Simulation summary

Task: estimate the harmonic transition-state theory on r²SCAN+rVV10//rev-vdW-DF2 result for the reaction Ru(C6H6)(tmm)* → Ru(tmm)* + C6H6* on Ru(0001) (tmm: trimethylenemethane) (remark: the same calculation in rev-vdW-DF2 missed its lab check on barriers; the path may rise further; only an estimate, as no saddle converged).
Answer: log10 of the forward rate coefficient in s⁻¹ at 200 °C 0.1, log10 of the forward rate coefficient in s⁻¹ at 300 °C 2.2, log10 of the forward rate coefficient in s⁻¹ at 400 °C 3.6, log10(k_rev/s⁻¹) at 300 °C, per site at unit coverages -26.0 and log10 of the reactive uptake coefficient per gas-surface collision at T = 300 °C 0.0

Task: estimate the harmonic transition-state theory on r²SCAN+rVV10//rev-vdW-DF2 result for the reaction Mo(C6H6)2* → Mo(cyclo[CCHCHCHCHCH])(C6H6)* + H* on Mo(110) precovered with 1.1 C6H6 per nm² (1.75 nm² cell) (remark: the same calculation in rev-vdW-DF2 missed its lab check on clean surfaces' barriers; may be too fast, as any rise to the separated fragments isn't counted).
Answer: log10 of the forward rate coefficient in s⁻¹ at 200 °C 6.4, log10 of the forward rate coefficient in s⁻¹ at 300 °C 7.6 and log10 of the forward rate coefficient in s⁻¹ at 400 °C 8.4